Computed values

When Li2YAcTe4 (P2/m) is calculated with r²SCAN+rVV10, the energy offset between the first and second valence bands is 0.11 eV. We ran DFT (r2SCAN) on SrZnPH (P4/nmm) and found that its energy offset between the first and second valence bands is 0.00 eV. We ran r²SCAN+rVV10 on NdBrCl2 (P21/m) and found that its energy offset between the first and second valence bands is 0.10 eV. We ran DFT (r2SCAN) on Ag2HgO2 (P43212) and found that its energy offset between the first and second valence bands is 0.13 eV.